Calculated properties

According to hybrid DFT (HSE06), calcium ferrite-type O4Sc2Sr (remark: without LO-TO splitting) has an ω_max(Γ) of 654 cm^-1.
According to AM05, AlO6Sr2V (#225) has a volume of 10.9 Å^3/atom.
At the PET-MAD-S 1.6 (machine-learned potential) level, BaGa2LaPd2 (#164) shows a frequency of the lowest Γ-point optical mode (negative values denote imaginary frequencies) of 54.52 cm^-1.
According to DFT (PBEsol), GeHfS8Si2 (#35) has a formation energy of -0.55 eV per atom.
At the DFT (PBEsol) level, CsRb2I3 (P-3m1) shows a Debye temperature from elastic wave velocities of 103.6 K.
According to hybrid DFT (HSE06), SiV5 (#166) (on the lattice of Ti5Si) has a calculated energy band gap of 0.00 eV.
According to PET-OMAD-S (machine-learned potential), BeCdPb2P4 (I-4) has a C44 of 38.47 GPa, a Poisson's ratio (Hill) of 0.299, a longitudinal acoustic velocity (polycrystalline average) of 4.107 km/s, an aggregate shear-wave velocity V_S of 2.200 km/s and a Debye temperature from elastic wave velocities of 256.2 K.
According to revPBE0, Ge2N2O (#36) has a calculated energy band gap of 5.24 eV.
According to HISS, Al3Ga2N4P (#160) has a calculated energy band gap of 0.00 eV.
According to hybrid DFT (HSE06), Mn3Ta2Ti (#123) has a net spin moment of 0.00 μ_B/atom.
According to PET-MAD-S 1.6 (machine-learned potential), Al4As3Ga2P3 (#156) has a frequency of the lowest Γ-point optical mode (negative values denote imaginary frequencies) of 47.11 cm^-1, a lattice thermal conductivity (κ_xx + κ_yy + κ_zz)/3 at room temperature of 41.78 W/(m·K), a lattice thermal conductivity κ_⊥ (normal to c) at room temperature of 47.97 W/(m·K), a c-axis κ_lat at room temperature of 29.39 W/(m·K) and an average κ_L at room temperature (isotopically pure) of 42.44 W/(m·K).
At the DFT (PBEsol) level, CrNi4Pd (#216) (on the lattice of WPdNi4) (remark: without LO-TO splitting) shows an ω_max(Γ) of 432 cm^-1.
According to DFT (PBEsol), Cd4S2SeTe (#38) has a VRH shear modulus G of 15.60 GPa, a Young's modulus E in the Hill approximation of 42.60 GPa, a Poisson's ratio (Hill) of 0.365, a longitudinal acoustic velocity (polycrystalline average) of 3.692 km/s and an aggregate shear-wave velocity V_S of 1.702 km/s.
According to DFT (PBEsol), Sr3CaN2Br2 (Pm) has a density ρ of 4.447 g cm⁻³, a mean nearest-neighbour (NN) spacing of 2.683 Å, a cell parameter a of 6.645 Å, a unit-cell edge length b of 3.837 Å, a unit cell dimension c of 7.523 Å and a β angle of the conventional unit cell of 107.2 degrees.
At the DFT (PBEsol) level, PtCu3 (Pm-3m) (at 3 GPa) shows a D(E) averaged from about 0.2 eV below to about 0.2 eV above E_F of 0.485 states/eV per atom.
According to PET-OMat-S (machine-learned potential), Ba3Se2Sr3Te4 (#5) has a VRH shear modulus G of 19.23 GPa, a Young's modulus E in the Hill approximation of 48.12 GPa, a Γ-point frequency of the computational cell's topmost phonon branch of 135.6 cm^-1, a ΔE_mix vs. Immm Sr3SeTe2 and Immm Ba3SeTe2 of 12.99 meV/atom, a Poisson's ratio (Hill) of 0.251 and a longitudinal acoustic velocity (polycrystalline average) of 3.488 km/s.
According to r2SCAN+SOC, As2CsCu3K2 (#166) (at 2 GPa) has a volume of 24.4 Å^3/atom.
According to optB88-vdW, SrPt3Si2 (P6/mmm) has a volume of 18.1 Å^3/atom.
According to DFT (PBEsol), NbRh2Zn (P4/mmm) has a ρ × λ (directional average) of 6.395 10⁻¹⁶ Ω m², a basal-plane ρλ of 6.325 10⁻¹⁶ Ω m², an out-of-plane (c-axis) ρλ product of 6.541 10⁻¹⁶ Ω m², a Poisson's ratio (Hill) of 0.356, a longitudinal acoustic velocity (polycrystalline average) of 5.394 km/s and an aggregate shear-wave velocity V_S of 2.549 km/s.
At the r2SCAN+D4 level, RbF2 (I4/mmm) (+2% uniaxial strain along [100]) shows a volume of 18.6 Å^3/atom.
At the DFT (PBEsol) level, CuIrTiZn (#216) shows a formation energy of -0.27 eV per atom.
According to WC, Ag5Sr (#216) (at 1.5 GPa) has a D(E) averaged from about 0.2 eV below to about 0.2 eV above E_F of 0.486 states/eV per atom.
At the rev-vdW-DF2 level, AlClO (#59) shows a frequency of the lowest Γ-point optical mode (negative values denote imaginary frequencies) of 120.1 cm^-1, a lattice thermal conductivity (κ_xx + κ_yy + κ_zz)/3 at room temperature of 18.65 W/(m·K) and an average κ_L at room temperature (isotopically pure) of 19.17 W/(m·K).
According to DFT (PBEsol), AlIn2Mg (#119) (+3% biaxial strain in the (001) plane) has a volume of 22.1 Å^3/atom.